Computed values

formula; space group; case; method; result
scheelite-type BiLiF4; -; (101) surface plane, 4.8 Å film; HSE03; ionization energy 8.0 eV
Ta3HfO8; Pmmm; -; GGA-PBEsol; formation energy from the elements -2.9 eV/atom
RuNiIr6; Cmmm; -; GGA-PBEsol; "N(E) within ~0.4 eV of E_F 1.079 states/eV per atom; energy of mixing ΔE_mix (reference states: Ir3Ni and Ir3Ru, both in space group I4/mmm) 11.95 meV atom⁻¹"
NbCl2I2; Immm; neutral V_I center (site 2 of 2), 40-atom cell, from the pure elements; r²SCAN+D3(BJ); E_form 2.2 eV
FeZr3; Cmcm; -; SG4; N(E) within ~0.4 eV of E_F 1.276 states/eV per atom
Ti4Co7Ge6; Im-3m; Bi substituting for Ge, 1 in 12; HSEsol; N(E) within ~0.4 eV of E_F 0.539 states/eV per atom
SnIn3; Pm-3m; neutral C_i center, 32-atom cell; r²SCAN; largest host-atom relaxation distance 0.276 Å
La8As3Se5; R-3m; Te substituting for Se (site 1 of 3), 1 in 10; r²SCAN; energy of substitution 1.0 eV
Al2SiS; I-42d; Se substituting for S, 6.25% Se; HSE; "lattice constant a 5.554 Å; cell length c 11.28 Å; avg. dopant–NN distance (4 neighbors) 2.514 Å; ΔV/V (per-atom volumes) 0.518 %"
MnMg2Cl6; -; neutral Mn_Mg center in a sheet, 27-atom cell; HSE; ionization energy 8.0 eV
Nb2S; P4/nmm; (100) surface plane, 8.3 Å film; PET-MAD-S 1.6 (machine-learned potential); surface energy 2.1 J/m2
HfMgSb; P4/nmm; (001) surface plane, 7.3 Å film; HSE; work function 3.9 eV